Calculated properties

indium (In), film with its surfaces parallel to the (100) planes, approximately 8 Å thick, with Sn on the outermost In sites by DFT (PBEsol) => ⟨dNN⟩ 3.065 Å, separation of the outermost nuclei along the surface normal 6.019 Å, distance from a substituted site to the nearest host atom in the film 3.010 Å
Al2CS (P3m1), (11-20) surface, 5.2 Å film by DFT (PBEsol) => ⟨dNN⟩ 1.997 Å, geometric slab thickness excluding atomic radii 3.809 Å, shortest interatomic distance 1.847 Å
ordered Sc0.5Al0.5N (C2/m, no. 12), (100)-oriented surface, 19.7 Å thick by DFT (PBE) => ⟨dNN⟩ 2.093 Å, geometric slab thickness excluding atomic radii 17.58 Å, shortest interatomic distance 2.015 Å
zinc-blende aluminium phosphide, (110)-oriented surface, 13.5 Å thick by DFT (r2SCAN) => ⟨dNN⟩ 2.348 Å, geometric slab thickness excluding atomic radii 11.96 Å, shortest interatomic distance 2.314 Å
ordered HgSe0.5Te0.5 (R3m, no. 160), (11-20)-oriented surface, 9.0 Å thick by DFT (PBEsol) => ⟨dNN⟩ 2.652 Å, geometric slab thickness excluding atomic radii 7.505 Å, shortest interatomic distance 2.605 Å
NiClI (R3m, no. 160), two-dimensional crystal, layer count 2 by rev-vdW-DF2 => ⟨dNN⟩ 2.534 Å, separation of the outermost nuclei along the surface normal 8.911 Å, mean interlayer distance 6.090 Å
HfWO4 (P2_1/c, no. 14), (001)-oriented surface, 5.1 Å thick by DFT (LDA) => ⟨dNN⟩ 1.912 Å, geometric slab thickness excluding atomic radii 4.233 Å, shortest interatomic distance 1.832 Å
MnP-type PtGe (Pnma), (010) surface, 3.7 Å film by DFT (PBEsol) => ⟨dNN⟩ 2.532 Å, geometric slab thickness excluding atomic radii 2.853 Å, shortest interatomic distance 2.532 Å
CsCl-type IrGa, (110)-oriented surface, 10.8 Å thick by DFT (PBE) => ⟨dNN⟩ 2.588 Å, geometric slab thickness excluding atomic radii 9.101 Å, shortest interatomic distance 2.531 Å
LiPd2Sn (Fm-3m, no. 225), (110)-oriented surface, 6.7 Å thick by DFT (PBE) => ⟨dNN⟩ 2.655 Å, geometric slab thickness excluding atomic radii 4.747 Å, shortest interatomic distance 2.526 Å
CoNiSi4 (Pmmn), (100) surface, 7.5 Å film by DFT (PBEsol) => ⟨dNN⟩ 2.299 Å, geometric slab thickness excluding atomic radii 5.769 Å, shortest interatomic distance 2.276 Å
Ga3AsSb2 (I-4m2), (100) surface, 8.4 Å film by DFT (LDA) => ⟨dNN⟩ 2.522 Å, geometric slab thickness excluding atomic radii 6.928 Å, shortest interatomic distance 2.413 Å
BP (P63/mmc), sheet, 3 layers by r2SCAN+rVV10 => ⟨dNN⟩ 1.849 Å, separation of the outermost nuclei along the surface normal 7.373 Å, mean interlayer distance 3.686 Å
dinickel silicide (Ni2Si) (Pnma, no. 62), (100)-oriented surface, 5.0 Å thick by DFT (PBE) => ⟨dNN⟩ 2.309 Å, geometric slab thickness excluding atomic radii 4.088 Å, shortest interatomic distance 2.260 Å
chalcopyrite CuInS2 (I-42d), (110) surface, 7.8 Å film by DFT (r2SCAN) => ⟨dNN⟩ 2.297 Å, geometric slab thickness excluding atomic radii 6.263 Å, shortest interatomic distance 2.201 Å
Zr2PtNiSn2 (R3m, no. 160), (11-20)-oriented surface, 8.9 Å thick by DFT (PBE) => ⟨dNN⟩ 2.612 Å, geometric slab thickness excluding atomic radii 7.144 Å, shortest interatomic distance 2.497 Å
LaNi2Ge2 (I4/mmm, no. 139), (100)-oriented surface, 4.2 Å thick by DFT (PBEsol) => ⟨dNN⟩ 2.406 Å, geometric slab thickness excluding atomic radii 2.586 Å, shortest interatomic distance 2.345 Å
PtNiSi2 (Pmc2_1, no. 26), (010)-oriented surface, 17.3 Å thick by DFT (PBEsol) => ⟨dNN⟩ 2.316 Å, geometric slab thickness excluding atomic radii 16.02 Å, shortest interatomic distance 2.263 Å
Nb5VN3 (Cm, no. 8), (010)-oriented surface, 9.1 Å thick by DFT (PBE) => ⟨dNN⟩ 2.064 Å, geometric slab thickness excluding atomic radii 7.522 Å, shortest interatomic distance 1.991 Å
Hf3CN2 (P-3m1), (10-10) surface, 8.3 Å film by DFT (LDA) => ⟨dNN⟩ 2.109 Å, geometric slab thickness excluding atomic radii 6.999 Å, shortest interatomic distance 1.998 Å
BiSi2TaO8 (I-4m2, no. 119), (100)-oriented surface, 3.4 Å thick by DFT (PBE) => ⟨dNN⟩ 1.722 Å, geometric slab thickness excluding atomic radii 2.595 Å, shortest interatomic distance 1.622 Å
GeSi2N4 (P2_1/m, no. 11), (010)-oriented surface, 4.4 Å thick by DFT (PBEsol) => ⟨dNN⟩ 1.709 Å, geometric slab thickness excluding atomic radii 3.685 Å, shortest interatomic distance 1.621 Å
ordered In0.4Ga0.2Al0.4Sb (Imm2, no. 44), (100)-oriented surface, 9.1 Å thick by DFT (PBE) => ⟨dNN⟩ 2.721 Å, geometric slab thickness excluding atomic radii 7.609 Å, shortest interatomic distance 2.674 Å
CoPtSi2 (Pmc21), (010) surface, 17.7 Å film by DFT (r2SCAN) => ⟨dNN⟩ 2.280 Å, geometric slab thickness excluding atomic radii 16.45 Å, shortest interatomic distance 2.246 Å
SrAg2Si2 (I4/mmm, no. 139), (100)-oriented surface, 6.5 Å thick by DFT (LDA) => ⟨dNN⟩ 2.568 Å, geometric slab thickness excluding atomic radii 4.558 Å, shortest interatomic distance 2.291 Å
hexagonal close-packed aluminum, (10-10)-oriented surface, 7.4 Å thick by DFT (PBE) => ⟨dNN⟩ 2.831 Å, geometric slab thickness excluding atomic radii 5.706 Å, shortest interatomic distance 2.831 Å
ordered W0.5Mo0.5N (P3m1, no. 156), (11-20)-oriented surface, 8.7 Å thick by DFT (PBEsol) => ⟨dNN⟩ 1.981 Å, geometric slab thickness excluding atomic radii 7.590 Å, shortest interatomic distance 1.927 Å
Cu (Fm-3m), (001) surface, 7.2 Å film by DFT (PBE) => ⟨dNN⟩ 2.535 Å, geometric slab thickness excluding atomic radii 5.371 Å, shortest interatomic distance 2.535 Å
nickel disilicide (NiSi2) (Fm-3m, no. 225), (111)-oriented surface, 9.3 Å thick by DFT (PBEsol) => ⟨dNN⟩ 2.307 Å, geometric slab thickness excluding atomic radii 7.540 Å, shortest interatomic distance 2.295 Å
Cu2Sb, (100) film, about 8 Å thick, with Ag for the outermost Cu by DFT (PBE) => ⟨dNN⟩ 2.671 Å, separation of the outermost nuclei along the surface normal 8.033 Å, distance from a substituted site to the nearest host atom in the film 2.767 Å
IrSn2 (Fm-3m, no. 225), (111)-oriented surface, 7.3 Å thick by DFT (PBEsol) => ⟨dNN⟩ 2.720 Å, geometric slab thickness excluding atomic radii 5.417 Å, shortest interatomic distance 2.704 Å
LuThAl6 (P-6m2), (11-20) surface, 15.7 Å film by DFT (r2SCAN) => ⟨dNN⟩ 2.800 Å, geometric slab thickness excluding atomic radii 15.45 Å, shortest interatomic distance 2.662 Å